First-principles data

Calculations on HCOOH* → HCO* + OH* on Rh(211) with optB88-vdW//rev-vdW-DF2 (remark: the same calculation in rev-vdW-DF2 missed its lab check) yield a reaction barrier measured from the adsorbed reactant of 0.64 eV and a transition-state energy referenced to the vapour-phase reactant of -0.39 eV.
With rev-vdW-DF2, we obtain for the reaction HF* → F* + H* on Si-terminated tetragonal MoSi2(112) precovered with 14.5 F per nm² (1.24 nm² cell) (remark: this method missed its lab check on clean surfaces' barriers; the surface itself rearranges; an adsorbed state may be short-lived; the layer has a lower arrangement that the search missed; the layer rearranges into a higher form than its reference, and a lower one may exist; may include a further rebuilding of the surface) a reaction barrier measured from the adsorbed reactant of 0.93 eV.
Calculations on SiI2CH3(a) → CH3(a) + SiI2(a) at the Si-terminated WSi2(112) surface, tetragonal polymorph with r2SCAN+rVV10//rev-vdW-DF2 (remark: the same calculation in rev-vdW-DF2 missed its lab check; only an estimate, as no saddle converged) yield a reaction barrier measured from the adsorbed reactant of 1.06 eV.
Calculations on the elementary step CH3NC* → CH3N* + C* on the Si termination of C49-TiSi2(021) in the a < c < b cell setting with optB88-vdW//rev-vdW-DF2 (remark: the same calculation in rev-vdW-DF2 missed its lab check) yield a reaction barrier measured from the adsorbed reactant of 0.74 eV.
With r2SCAN+rVV10//rev-vdW-DF2, we obtain for the elementary step MoO(C6H6)* + * → Mo(C6H6)* + O* on Mo(111) (remark: the same calculation in rev-vdW-DF2 missed its lab check) a reaction barrier measured from the adsorbed reactant of 0.81 eV.
With optB88-vdW//rev-vdW-DF2, we obtain for RuO(C6H6)* → RuO* + C6H6* on Ru(10-11) (remark: the same calculation in rev-vdW-DF2 missed its lab check; close to its periodic image, so may depend on the cell's size) a reaction barrier measured from the adsorbed reactant of 0.14 eV.
Calculations on the reaction Ti(N(CH3)2)2(NH3)(Cp)* → Ti(N(CH3)2)2(Cp)* + NH3* on N/Ti-terminated TiN(100) with rev-vdW-DF2 (remark: this method missed its lab check) yield a reaction barrier measured from the adsorbed reactant of 0.07 eV.
Calculations on AlClF(ads) → AlCl(ads) + F(ads) on CoAl(110) with mixed Al/Co termination with optB88-vdW//rev-vdW-DF2 (remark: the same calculation in rev-vdW-DF2 missed its lab check) yield a reaction barrier measured from the adsorbed reactant of 0.64 eV.
Calculations on CH3OH* dissociation to CH3O* and H* on NiSi(010) with mixed Ni/Si termination (indexed with b < a < c) with RPBE//rev-vdW-DF2 yield a reaction barrier measured from the adsorbed reactant of 0.19 eV and a transition-state energy referenced to the vapour-phase reactant of -0.04 eV.
With RPBE//rev-vdW-DF2, we obtain for the reaction Ir(EtCp)(cod)* → Ir(cod)* + (EtCp)* on Ir(111) precovered with 0.6 (EtCp) per nm² (1.61 nm² cell, cod: 1,5-cyclooctadiene) (remark: a lower path, on which other bonds change too, may exist; the saddle is mainly another motion than the bond's breaking; the reactant is unbound in this method, so this means little) a reaction barrier measured from the adsorbed reactant of 1.36 eV.
Calculations on the elementary step CH3CH(CH2)NC(CH3)NCH(CH3)CH3* → CH3CH(CH3)NC(CH3)N* + CH3CHCH2* on NiAl(110) with mixed Al/Ni termination with r2SCAN+rVV10//rev-vdW-DF2 (remark: the same calculation in rev-vdW-DF2 missed its lab check) yield a reaction barrier measured from the adsorbed reactant of 0.79 eV.
Calculations on the reaction CH2CN* → CH2* + CN* on Ni-terminated δ-Ni2Si(100) (axes b < a < c) with RPBE//rev-vdW-DF2 yield a reaction barrier measured from the adsorbed reactant of 1.21 eV.